DFT results

[DFT (r2SCAN)] Ca2MgGa4Al3 (space group P-4m2): ρλ product along the least favorable axis = 76.1 ×10⁻¹⁶ Ω m²
[DFT (r2SCAN)] ZnRh₂Ba₃ (space group P2₁/c, #14): ρλ product along the least favorable axis = 122 ×10⁻¹⁶ Ω m²